DFT results

amorphous InGaZnO4 of low density (5.53 g/cm³), Zn atom (bonded to 4 O; 3.97 Å from the defect) at interstitial H (charge -1; as a hydroxyl; nearest metals Ga at 2.3 Å, Zn at 2.4 Å, Zn at 2.7 Å, Ga at 2.8 Å and In at 2.9 Å)
functional: HSE06 on r²SCAN geometries
remark: such values missed their lab check; a learned potential made the glass; metals trap two of the electrons, and in HSE06 such forms are almost never as stable as charge +1
C_Q (e²qQ/h) of ⁶⁷Zn: 18.5 MHz